Computed values

We ran HSE06+D3(BJ)//r²SCAN+rVV10 on a cluster of 2 Rh atoms on α-cristobalite SiO2(101) with 4.9 surface Cl per nm² (most stable structure located, not reacted with the substrate) (remark: the same calculation in r2SCAN+rVV10 missed its lab check; rests on an intact structure that is metastable against reacting with the surface; the flat form may be barely stable, or a saddle) and found that its energy gain per atom on clustering of isolated adatoms (positive if clustering is favourable) is 0.32 eV, its energy required to detach a single atom from the cluster onto the bare surface as an isolated adatom is 0.64 eV and its binding energy per atom relative to free atoms (positive = bound) is 1.55 eV.

When a Cl interstitial (Cl_i) in GaAs is calculated with DD-RSH-CAM, the distance between Cl and its nearest neighbor Ga in the +1 charge state is 2.24 Å and the distance between Cl and its nearest neighbor Ga in the -1 charge state is 2.44 Å.

We ran r²SCAN + a Boltzmann size-effect model on D022-TiGa3 (space group I4/mmm) ((110) top surface, current in that plane and perpendicular to [1-11], single crystal with fully diffuse surfaces) (remark: not checked against measurements; its bulk resistivity comes from a calculation that missed its lab check) and found that its ρ_film (5 nm, 295 K) is 19.9 micro-ohm cm, its ρ_film (10 nm, 295 K) is 15.9 micro-ohm cm and its ρ_film (20 nm, 295 K) is 13.8 micro-ohm cm.

We ran LDA on polar orthorhombic (Pca21) Hf0.5Zr0.5O2 with La on 3.12% of the cation sites, Gd on 3.12% of the cation sites and compensating vacancies on 1.56% of the O sites (stress-free, one quasi-random Hf15Zr15LaGdO63 cell) (remark: not checked against measurements) and found that its a is 5.216 Å, its b-axis lattice parameter is 5.015 Å and its lattice parameter c is 5.049 Å.

When an O atom (bonded to 1 In and 2 Ga at 1.82 to 2.13 Å) in amorphous In-Ga-Zn-O (In:Ga:Zn = 2:2:1) (pristine structure from quench run 8) is calculated with HSE06 on r²SCAN geometries (remark: such values missed their lab check; a learned potential made the glass), the nuclear quadrupole coupling constant C_Q of ¹⁷O is 5.44 MHz.

We ran HSE06 ΔSCF on the mean line of the regular Si atoms inside the amorphous SiO2 in a stack of SiO2-capped Si0.75Ge0.25(110) pseudomorphically strained to silicon (remark: one small model of the interface; the frozen core made Si's shifts 12% too large in test molecules; includes this model's interface dipole) and found that its Si 2p CLS vs. mean BE inside Si0.75Ge0.25 is 3.91 eV.

When CCC(C)O adsorbed on Ru(10-11) is calculated with rev-vdW-DF2 (remark: this method missed its lab check), the formation energy relative to CH4(g), H2O(g) and H2(g) is 5.13 eV.

We ran r²SCAN+rVV10//rev-vdW-DF2 on the reaction Mo((CH3)3CN)2Cl2* + AlH3* → Mo((CH3)3CN)2Cl* + AlH3Cl* on Mo(110) (remark: the same calculation in rev-vdW-DF2 missed its lab check; a lower path, on which other bonds change too, may exist; the barrier may be far too high, as the path may not begin at the reactant's lowest pose) and found that its energy barrier measured from the isolated adsorbed reactants is 0.77 eV.